Calculated properties

monoclinic Rb<sub>3</sub>K<sub>2</sub>IO<sub>6</sub> [C2/m] | DFT-r2SCAN | avg. Bader charge (Rb) 0.84 e | avg. Bader charge (K) 0.83 e | avg. Bader charge (I) 3.52 e | avg. Bader charge (O) -1.28 e
monoclinic TlRhF<sub>4</sub> [C2/c] | DFT-r2SCAN | avg. Bader charge (Tl) 0.89 e | avg. Bader charge (Rh) 1.70 e | avg. Bader charge (F) -0.65 e
Sr2ZnPtO6 [R-3] | DFT-r2SCAN | avg. Bader charge (Sr) 1.64 e | avg. Bader charge (Zn) 1.45 e | avg. Bader charge (Pt) 1.92 e | avg. Bader charge (O) -1.11 e
monoclinic BaBeUS<sub>4</sub> [P2<sub>1</sub>/m] | DFT-r2SCAN | avg. Bader charge (Ba) 1.53 e | avg. Bader charge (Be) 1.67 e | avg. Bader charge (U) 2.16 e | avg. Bader charge (S) -1.34 e